Compound & Symmetry & Case & Method & Result \\
\hline
orthorhombic Rb$_{2}$NaAgTiS$_{4}$ & C222, No. 21 & on the lattice of Rb2NaAgTiSe4 & r2SCAN & mean distance to the closest neighbouring atom 2.670 Å; ⟨d⟩ from the S site to its 3 NNs 2.564 Å \\
cubic CaMgAgY & F-43m, No. 216 & - & optB88-vdW & cell volume per atom 25.4 Å^3/atom \\
trigonal CoCuIn$_{3}$ & P3m1, No. 156 & +2% biaxial strain in the (11-20) plane & SevenNet-0 (machine-learned potential) & strain energy per atom 4.141 meV atom⁻¹; direction-averaged in-plane stress σ$_{ip}$ (positive for tension) 1.658 GPa \\
monoclinic ordered AgAlSe$_{1.5}$Te$_{0.5}$ & C2, No. 5 & -1% biaxial strain in the (001) plane & PBEsol & cell volume per atom 25.2 Å^3/atom \\